Simulation summary

- low-density amorphous InGaZnO<sub>4</sub> (5.53 g/cm³), In atom (bonded to 5 O; to 4 O without the defect; 2.98 Å from the defect) at interstitial H (charge -1; as a hydroxyl; nearest metals Ga at 2.6 Å, Ga at 2.7 Å, Zn at 2.8 Å, In at 2.9 Å and In at 3.0 Å): r2SCAN (remark: such values missed their lab check, which had only other elements; a learned potential made the glass; metals trap two of the electrons, and in HSE06 such forms are almost never as stable as charge +1; includes a lasting rearrangement of the glass) quadrupole coupling C_Q of ¹¹⁵In -174 MHz, field-gradient asymmetry η 0.55